First-principles data

a single Au adatom on Fe(100)
functional: r2SCAN+rVV10
remark: this method missed its lab check on metal adatoms
E_ads (vs. isolated atom, negative = bound): -4.096 eV

Ti/Ru(10-10) (single adatom)
functional: r2SCAN+rVV10
remark: this method missed its lab check on metal adatoms; the slab's magnetism may be an artefact
E_ads (vs. isolated atom, negative = bound): -6.055 eV

Pt/graphene (single adatom) at 3% biaxial tension
functional: DFT (PBEsol)
remark: the same calculation in r2SCAN+rVV10 missed its lab check on metal adatoms
E_ads (vs. isolated atom, negative = bound): -2.352 eV

isolated Mn atom on a WSe2 monolayer under 1.5% in-plane biaxial tensile strain
functional: r2SCAN+rVV10
remark: this method missed its lab check on metal adatoms
E_ads (vs. isolated atom, negative = bound): -0.587 eV

a single Mo adatom on Al(111) with Pb in a quarter of its top layer
functional: RPBE
remark: the same calculation in r2SCAN+rVV10 missed its lab check on metal adatoms; the adatom is metastable, as it's lower once it enters or rearranges the surface; functionals disagree on its spin; the added element's arrangement is assumed
E_ads (vs. isolated atom, negative = bound): -3.375 eV

a single Re adatom on Ir(111)
functional: DFT (PBEsol)
remark: the same calculation in r2SCAN+rVV10 missed its lab check on metal adatoms
E_ads (vs. isolated atom, negative = bound): -6.315 eV

single Ga atom adsorbed on monolayer 1T-SnS2
functional: DFT (PBEsol)
remark: the same calculation in r2SCAN+rVV10 missed its lab check on metal adatoms
E_ads (vs. isolated atom, negative = bound): -2.661 eV

a single W adatom on θ-TaN(0001), with a full layer of NH in the places of the next N
functional: rev-vdW-DF2
remark: the same calculation in r2SCAN+rVV10 missed its lab check on metal adatoms; the adatom is metastable, as it's lower once it enters or rearranges the surface; it has partly or wholly broken a bond of the surface; an idealized termination
E_ads (vs. isolated atom, negative = bound): -6.673 eV

Si/Pt(100) (single adatom)
functional: r2SCAN+rVV10
remark: not checked against measurements
E_ads (vs. isolated atom, negative = bound): -7.761 eV

Fe/Ta(100) (single adatom)
functional: RPBE
remark: the same calculation in r2SCAN+rVV10 missed its lab check on metal adatoms; functionals disagree on its spin
E_ads (vs. isolated atom, negative = bound): -4.465 eV

single Ag adatom on bare CoSi2(111), ending in a Si-Co-Si trilayer
functional: RPBE
remark: the same calculation in r2SCAN+rVV10 missed its lab check on metal adatoms
E_ads (vs. isolated atom, negative = bound): -2.376 eV

a single Al adatom on Cu(111) under 3% of biaxial tension
functional: RPBE
remark: the same calculation in r2SCAN+rVV10 missed its lab check on metal adatoms
E_ads (vs. isolated atom, negative = bound): -2.599 eV

isolated Ag adatom on H-terminated 4H-SiC(0001) (one H per topmost Si)
functional: rev-vdW-DF2
remark: the same calculation in r2SCAN+rVV10 missed its lab check on metal adatoms
E_ads (vs. isolated atom, negative = bound): -0.254 eV

Ni/Ag(111) (single adatom, 1.5% biaxial tensile strain)
functional: DFT (PBEsol)
remark: the same calculation in r2SCAN+rVV10 missed its lab check on metal adatoms
E_ads (vs. isolated atom, negative = bound): -3.057 eV

single Au atom adsorbed on monolayer 1T-PtS2
functional: r2SCAN+rVV10
remark: this method missed its lab check on metal adatoms; may depend on the cell and k-mesh
E_ads (vs. isolated atom, negative = bound): -1.398 eV

Ru/Ru(1 ML)/W(110) with the overlayer pseudomorphic, single adatom
functional: DFT (PBEsol)
remark: the same calculation in r2SCAN+rVV10 missed its lab check on metal adatoms; the clean slab's structure differs between functionals; the added element's arrangement is assumed
E_ads (vs. isolated atom, negative = bound): -6.400 eV